Computed values

a free-standing (101) film of 10 cation layers cut from polar orthorhombic (Pca21) HfO2, polar axis c, bare by LDA on r2SCAN+rVV10 geometries (remark: not checked against measurements; includes the effect of the field from its faces' net charge; it may have no barrier to the lower form; only metastable) => surface excess energy per unit area relative to the parent crystal, averaged over both sides 2.324 J/m2, energy above the bulk monoclinic (P21/c) polymorph 576.4 meV per cation
a free-standing (011) film of 8 cation layers cut from polar orthorhombic (Pca21) ZrO2, polar axis c, at -3% biaxial strain, bare, faces named by its polarization as cut by PBEsol on r2SCAN+rVV10 geometries (remark: not checked against measurements; the film left that phase as it relaxed, and what it became depends on the search) => (E$_{slab}$ − N·E$_{bulk}$)/(2A), with E$_{bulk}$ at the same strain as the slab 1.081 J/m2, energy with respect to strain-free monoclinic bulk (P21/c) 408.9 meV per cation, ΔE$_{vac}$ (P+ surface minus P− surface) 0.01 eV
Pbcn GeO$_{2}$ (001) slab model (α-PbO$_{2}$ prototype, 2 cation layers, no substrate), indexed with a = 4.3 Å, b = 5.3 Å, c = 4.8 Å, no adsorbates by r2SCAN on r2SCAN+rVV10 geometries (remark: not checked against measurements; the film left that phase as it relaxed, and what it became depends on the search) => surface excess energy per unit area relative to the parent crystal, averaged over both sides 1.021 J/m2, energy above the bulk P42/mnm rutile phase 839.0 meV per cation, absolute value of the vacuum-level discontinuity across the film 0.00 eV
free-standing (112) slab of tetragonal (P42/nmc) Hf$_{0.5}$Zr$_{0.5}$O$_{2}$ with 8 cation layers, indexed using lattice parameters 3.6, 3.6 and 5.2 Å, Hf planes alternating with Zr planes, 1 exchange(s) of type O → 2 F per 37 Å² on each of the two surfaces by r2SCAN+rVV10 (remark: not checked against measurements; the film left that phase as it relaxed, and what it became depends on the search) => area-normalized excess energy ΔE/2A (average of both faces, relative to the crystal and free HF and H$_{2}$O at 0 K) 0.367 J/m2, E$_{form}$ referenced to monoclinic P21/c bulk and free molecular HF and H$_{2}$O at 0 K 199.9 meV per cation, absolute value of the vacuum-level discontinuity across the film 0.00 eV
isolated ZnO(0001) slab of 6 cation planes built from the P6_3mc wurtzite phase, bare, faces named by its polarization as cut by r2SCAN+rVV10 (remark: not checked against measurements; the film left that phase as it relaxed, and what it became depends on the search) => surface excess energy per unit area relative to the parent crystal, averaged over both sides 1.850 J/m2, relative energy (bulk P63mc wurtzite taken as zero) 347.9 meV per cation, ΔE$_{vac}$ (P+ surface minus P− surface) 0.00 eV
isolated GaN(0001) slab of 3 cation planes built from the P6_3mc wurtzite phase, bare, faces named by its polarization as cut by r2SCAN on r2SCAN+rVV10 geometries (remark: not checked against measurements; the film left that phase as it relaxed, and what it became depends on the search) => surface excess energy per unit area relative to the parent crystal, averaged over both sides 1.924 J/m2, relative energy (bulk P63mc wurtzite taken as zero) 703.1 meV per cation, ΔE$_{vac}$ (P+ surface minus P− surface) 0.00 eV
free-standing θ-Al$_{2}$O$_{3}$(-201) slab (C2/m) with 2 cation layers, indexed with a = 11.8 Å, b = 2.9 Å, c = 5.6 Å, no adsorbates by PBEsol on r2SCAN+rVV10 geometries (remark: not checked against measurements; the film left that phase as it relaxed, and what it became depends on the search) => surface excess energy per unit area relative to the parent crystal, averaged over both sides 0.964 J/m2, energy relative to the bulk α (corundum, R-3c) phase 713.0 meV per cation, absolute value of the vacuum-level discontinuity across the film 1.56 eV